Simulation summary

orthorhombic VWO4 (Cmmm, #65) / r²SCAN+U / formation energy -2.33 eV/atom
Rh0.5Fe0.5Ga3 (P42/mnm, #136), randomly mixed alloy / r2SCAN / formation energy -0.28 eV/atom
monoclinic CuCo(PO4)2 (P21/m, #11) / r2SCAN / formation energy -1.70 eV/atom
Mg0.5Zr0.5 (P63/mmc, #194), randomly mixed alloy / r2SCAN / formation energy 0.07 eV/atom